AgP3O8 in C2/m by LDA (remark: doubtful: it relaxed to a cell whose proportions differ from the given one's by over 8%) → electron band mass 0.52 m0
C18H8N4O2 in C2/m, no. 12, +1% uniaxial strain along [100] by HSE06+D3(BJ) (remark: doubtful) → electron band mass 1.39 m0
CaH2Te2 in P-3m1, no. 164 by r²SCAN+rVV10 → electron band mass 0.51 m0
CuSiF6 in P-1, on the lattice of CuGeF6 by GGA-PBEsol (remark: doubtful: the gap is so narrow that the bands may be inverted) → electron band mass 7.47 m0
Zn4CdSeTe4 in Imm2, no. 44 by r²SCAN → electron band mass 0.11 m0
Cd2Hg2Zn4SeS7 in Pm, +4.5% shear strain between [010] and [001] by r²SCAN → electron band mass 0.13 m0
AuCs2As in Cmcm, no. 63, on the lattice of Cs2AuSb by TASK → electron band mass 0.57 m0
HgZn2S2Te in I-4m2, no. 119, at 6 GPa by HSE → electron band mass 0.15 m0